BeZnTe2 [Cm], In substituting for Zn (site 2 of 2), 1 in 8; r²SCAN+rVV10; substitution energy 1.63 eV
spinel FeRh$_2$S$_4$; DFT (LDA); density of states within about 0.4 eV of the Fermi energy 0.531 states/eV per atom
F6 Ni1 Sr1 [R$\bar{3}$m, No. 166]; HISS; calculated E$_g$^dir 4.945 eV
Co2 Y1 Zn1 [R3m, No. 160], (11$\bar{2}$0) surface, 4.0 Å film; DFT (r2SCAN); density of states within about 0.2 eV of the Fermi energy 0.785 states/eV per atom; spin polarisation of the electronic states near the Fermi level -45.96 %; largest local spin magnetic moment μ$_{spin}$ 1.714 μ_B
Al4 Au8 Ca1 [C2/m, No. 12]; AM05; density of states within about 0.4 eV of the Fermi energy 0.318 states/eV per atom
α-SnO [P4/nmm, No. 129], Cd on the Sn site (Cd$_{Sn}$), 1 in 16; DFT (LDA) (remark: doubtful: it includes the strain energy of another functional's geometry); substitution energy 0.95 eV
Co5 Mn2 Ni1 [Cmmm, No. 65], Cu on the Mn site (Cu$_{Mn}$), 1 in 8; MS1; density of states within about 0.4 eV of the Fermi energy 0.888 states/eV per atom; spin polarisation of the electronic states near the Fermi level -14.67 %; total spin moment per cell 57.47 μ_B; largest local spin magnetic moment μ$_{spin}$ 3.165 μ_B
Ni1 P2 W1 [P6$_3$/mmc, No. 194], (10$\bar{1}$0) surface, 8.6 Å film; DFT (LDA); density of states within about 0.2 eV of the Fermi energy 0.588 states/eV per atom